First-principles data

Zn on Si's site near the interface of pseudomorphic Si0.75Ge0.25 on Si(001), 2.0 Å into the Si0.75Ge0.25 from interface 1, at a site bonded to 4 Si by HSE (remark: one site in one model; this method missed its lab check) → Franck–Condon (vertical) charge transition level, 0 → -1, above the Si0.75Ge0.25 valence band edge 0.10 eV, E_relax after vertical transition (0 → -1) 0.05 eV, ΔQ (0/-1) 1.2 amu^½ Å